DFT results

crystal  space group  case  theory  remark  net μ_spin per cell [Bohr magnetons]  maximum site-projected spin moment [Bohr magnetons]
CdInGaSe4  I-4  Pb substituting for Ga, 1 in 5  DFT (LDA)  doubtful: the moment doesn't fit the electron count, so bands are partly filled on this k-mesh  0.750  0.154
monoclinic zirconia  P2₁/c  N on the O site (4-fold site), 6.25% N substitution  DFT (LDA)  -  1  0.661